Task: estimate the RPBE result for grain-boundary diffusion of C along the (11-23)[1-100] symmetric tilt boundary of hcp Ru (remark: the same calculation in r2SCAN missed its lab check).
Answer: energy of the substitutional C above the most stable state of C there 1.40 eV and energy of the interstitial C above the most stable state of C there 0.00 eV

Q: What does RPBE give for C diffusion along the coincidence interface of Cu(111) with N-terminated wurtzite AlN(000-1) (matched at 13:9 surface cells, rotated by 13.9°, AlN strained by -2.2% and -2.2%) (remark: the same calculation in r2SCAN missed its lab check; an idealized interface; the cell's two interfaces act on each other across the thin layer)?
A: The energy of the substitutional C above the most stable state of C there is 0.00 eV and the energy of the interstitial C above the most stable state of C there is 0.05 eV.

Task: estimate the RPBE result for C diffusion along the Σ7 (321)[-111] symmetric tilt grain boundary in bcc Mo (remark: the same calculation in r2SCAN missed its lab check).
Answer: energy of the substitutional C above the most stable state of C there 1.26 eV and energy of the interstitial C above the most stable state of C there 0.00 eV